NO adsorbed on Si-terminated TaSi2(10-12) by detailed balance with unit sticking on RPBE//rev-vdW-DF2 (remark: the same calculation in rev-vdW-DF2 missed its lab check on binding energies; the surface itself rearranges) → base-10 logarithm of the desorption rate constant in s⁻¹ at 200 °C -4.2, base-10 logarithm of the desorption rate constant in s⁻¹ at 300 °C -0.5, base-10 logarithm of the desorption rate constant in s⁻¹ at 400 °C 2.1